Q: What does SG4 give for ordered Ga0.4Al0.6As (R3m) (remark: without LO-TO splitting)?
A: The highest optical phonon frequency at Γ is 378 cm^-1.